low-cristobalite SiO2(101) carrying 4.9 surface-bound NH2 species per nm², reaction N-H* + HfCp(NMe2)3 → N-Hf(C5H5)(NMe2)2* + HNMe2 (HfCp(NMe2)3 = (cyclopentadienyl)tris(dimethylamido)hafnium), 1.63 nm² cell, gas at 10 Pa
functional: transition-state theory on rev-vdW-DF2//r²SCAN+rVV10
remark: this method missed its lab check on sticking probabilities; the slab has a lower form; the surface is metastable, as it has a lower form
base-10 logarithm of the per-site net rate in s⁻¹ at 150 °C, assuming no competing reactions: -2.1
base-10 logarithm of the per-site net rate in s⁻¹ at 250 °C, assuming no competing reactions: -2.5
base-10 logarithm of the per-site net rate in s⁻¹ at 350 °C, assuming no competing reactions: -2.8
base-10 logarithm of the per-site net rate in s⁻¹ at 450 °C, assuming no competing reactions: -2.9

clean Cu(100) surface, reaction MoCl5 → MoCl4* + Cl*, 1.01 nm² cell, gas at 10 Pa
functional: transition-state theory on rev-vdW-DF2//r²SCAN+rVV10
remark: this method missed its lab check on sticking probabilities; the product can fall back, so it assumes a further step that takes 1 s; the saddle may be that of another motion
base-10 logarithm of the per-site net rate in s⁻¹ at 150 °C, assuming no competing reactions: 3.2
base-10 logarithm of the per-site net rate in s⁻¹ at 250 °C, assuming no competing reactions: 2.6
base-10 logarithm of the per-site net rate in s⁻¹ at 350 °C, assuming no competing reactions: 2.3
base-10 logarithm of the per-site net rate in s⁻¹ at 450 °C, assuming no competing reactions: 2.0